Simulation summary

formula  system  theory  remark  result
gaseous CoBr2  name: cobalt dibromide  binary-encounter-Bethe (BEB) theory on G0W0 levels//ωB97X-D3(BJ)  not checked against measurements  total cross section for ionization by electron impact at 12 eV 0.407 Å²; total cross section for ionization by electron impact at 15 eV 2.32 Å²; total cross section for ionization by electron impact at 20 eV 5.09 Å²; total cross section for ionization by electron impact at 30 eV 8.47 Å²; total cross section for ionization by electron impact at 50 eV 11.0 Å²; total cross section for ionization by electron impact at 70 eV 11.3 Å²
gaseous RuFCl2  name: dichlorofluororuthenium  binary-encounter-Bethe (BEB) theory on G0W0 levels//ωB97X-D3(BJ)  not checked against measurements  total cross section for ionization by electron impact at 12 eV 0.252 Å²; total cross section for ionization by electron impact at 15 eV 1.62 Å²; total cross section for ionization by electron impact at 20 eV 4.56 Å²; total cross section for ionization by electron impact at 30 eV 8.57 Å²; total cross section for ionization by electron impact at 50 eV 12.0 Å²; total cross section for ionization by electron impact at 70 eV 12.8 Å²
gaseous Co(O)H  name: hydridooxocobalt  binary-encounter-Bethe (BEB) theory on Hartree-Fock orbitals with an ωB97M-V threshold  not checked against measurements  total cross section for ionization by electron impact at 12 eV 0.118 Å²
gaseous ZrCl3(OSiH3)  name: trichloro(siloxo)zirconium  binary-encounter-Bethe (BEB) theory on Hartree-Fock orbitals with an ωB97M-V threshold  not checked against measurements  total cross section for ionization by electron impact at 12 eV 0.0723 Å²; total cross section for ionization by electron impact at 15 eV 1.64 Å²
gaseous ZnCl(OAc)  name: (acetato)chlorozinc  binary-encounter-Bethe (BEB) theory on Hartree-Fock orbitals with an ωB97M-V threshold  not checked against measurements  total cross section for ionization by electron impact at 12 eV 0.107 Å²; total cross section for ionization by electron impact at 15 eV 1.02 Å²
gaseous SiMe2Cl2  name: dichlorodimethylsilane  binary-encounter-Bethe (BEB) theory on G0W0 levels//ωB97X-D3(BJ)  not checked against measurements  total cross section for ionization by electron impact at 12 eV 0.129 Å²; total cross section for ionization by electron impact at 15 eV 1.78 Å²; total cross section for ionization by electron impact at 20 eV 5.76 Å²; total cross section for ionization by electron impact at 30 eV 11.2 Å²; total cross section for ionization by electron impact at 50 eV 15.4 Å²; total cross section for ionization by electron impact at 70 eV 16.0 Å²